{"compound": "BiSbSeTe2", "space_group": "Cm, monoclinic", "system": "freestanding sheet, thickness of 2 layers", "method": "rev-vdW-DF2", "remark": "doubtful", "valence band maximum below the vacuum level [eV]": 5.71}
{"compound": "GaAl3As2Sb2", "space_group": "P3m1, trigonal", "system": "(11-20) slab, 6.3 Å thick", "method": "HSE06 hybrid DFT", "valence band maximum below the vacuum level [eV]": 5.52}
{"compound": "Ga4N3P", "system": "(11-20) film, about 8 Å thick (on the ordered crystal's own axes)", "method": "DFT (PBEsol)", "valence band maximum below the vacuum level [eV]": 4.87}
{"compound": "P", "system": "freestanding sheet", "method": "PBEsol+D3(BJ)", "valence band maximum below the vacuum level [eV]": 5.05}
{"compound": "Rb2Se5", "space_group": "C2/m", "system": "(010) surface, 12.7 Å film", "method": "HSE06 hybrid DFT", "valence band maximum below the vacuum level [eV]": 4.65}
{"compound": "HfSn4SSe9", "space_group": "Cm, monoclinic", "system": "freestanding sheet, number of layers: 1", "method": "EV93", "remark": "doubtful", "valence band maximum below the vacuum level [eV]": 5.57}
{"compound": "CuPt-ordered GaP0.5As0.5", "space_group": "R3m, rhombohedral", "system": "(11-20) slab, 7.8 Å thick", "method": "r2SCAN meta-GGA", "valence band maximum below the vacuum level [eV]": 5.40}
{"compound": "HgS", "space_group": "Pmmn, orthorhombic", "system": "(100) slab, 8.4 Å thick", "measured": "HgS (phase not stated): ionisation energy 5.9 eV (photoelectric threshold)", "method": "sX-LDA", "valence band maximum below the vacuum level [eV]": 6.40}
{"compound": "ScPo", "space_group": "P63/mmc, hexagonal", "system": "(11-20) slab, 8.0 Å thick", "method": "HSE06 hybrid DFT", "remark": "doubtful: this k-mesh is coarse for a metal", "valence band maximum below the vacuum level [eV]": 3.61}
{"compound": "HfTiSSe3", "space_group": "Pm, monoclinic", "system": "freestanding sheet, thickness of 3 layers", "method": "HISS+SOC", "remark": "doubtful: this k-mesh is coarse for a metal", "valence band maximum below the vacuum level [eV]": 6.03}
{"compound": "ZrBrCl", "system": "neutral Br-on-Cl antisite in a sheet, 36-atom cell", "method": "r2SCAN meta-GGA", "remark": "doubtful", "valence band maximum below the vacuum level [eV]": 4.17}
{"compound": "ZnO", "space_group": "I4cm, tetragonal", "system": "(110) slab, 13.5 Å thick", "measured": "ZnO (P63mc): ionisation energy 7.82 eV (photoemission threshold)", "method": "DFT (PBEsol)", "valence band maximum below the vacuum level [eV]": 6.03}
{"compound": "K3LaBr6", "space_group": "R-3, rhombohedral", "system": "(11-20) slab, 8.2 Å thick", "method": "r2SCAN meta-GGA", "valence band maximum below the vacuum level [eV]": 6.39}
{"compound": "Cd3Zn2Se2Te3", "space_group": "R3m, rhombohedral", "system": "(11-20) slab, 6.5 Å thick", "method": "HSE06 hybrid DFT", "valence band maximum below the vacuum level [eV]": 5.89}
{"compound": "CsSnSb", "space_group": "P63mc, hexagonal", "system": "(11-20) slab, 4.5 Å thick", "method": "WC", "valence band maximum below the vacuum level [eV]": 2.63}
{"compound": "PbS2", "space_group": "Pnnm, orthorhombic", "system": "(010) slab, 10.5 Å thick", "method": "DFT (PBEsol)", "valence band maximum below the vacuum level [eV]": 4.25}
{"compound": "MgCdZnTe3", "space_group": "Imm2, orthorhombic", "system": "(010) slab, 8.9 Å thick", "method": "HSE06 hybrid DFT", "valence band maximum below the vacuum level [eV]": 5.95}
{"compound": "La2MnNiO6", "space_group": "P21/c, monoclinic", "system": "(010) slab, 5.4 Å thick", "method": "r2SCAN meta-GGA", "valence band maximum below the vacuum level [eV]": 5.15}
{"compound": "Cs2PbSbH", "space_group": "P21/m, monoclinic", "system": "(010) slab, 9.3 Å thick", "method": "HSE06 hybrid DFT", "valence band maximum below the vacuum level [eV]": 2.78}
{"compound": "MgCd2S3", "space_group": "Cmc21, orthorhombic", "system": "(100) slab, 18.4 Å thick", "method": "r²SCAN-L", "valence band maximum below the vacuum level [eV]": 6.34}
{"compound": "BaZnBiSb", "space_group": "I4/mmm, tetragonal", "system": "(100) slab, 4.5 Å thick", "method": "HSE06 hybrid DFT", "valence band maximum below the vacuum level [eV]": 4.50}
{"compound": "ordered Ga0.5Al0.5As", "space_group": "Imm2, orthorhombic", "system": "(100) slab, 9.3 Å thick", "method": "HSE06 hybrid DFT", "remark": "doubtful: this k-mesh is coarse for a metal", "valence band maximum below the vacuum level [eV]": 4.94}
{"compound": "InGaTe2", "space_group": "P-3m1", "system": "sheet, 3 layers", "method": "rVV10", "remark": "doubtful", "valence band maximum below the vacuum level [eV]": 5.01}
{"compound": "CaTlI3", "space_group": "P21/m", "system": "sheet, 3 layers", "method": "vdW-DF-cx", "valence band maximum below the vacuum level [eV]": 5.76}